Compound; Space group; Method; Electron effective mass m* [mₑ]
CdAl2SeTe3; P1; r2SCAN; 0.21
Y2In2AlN5; R-3m; PBEsol; 0.38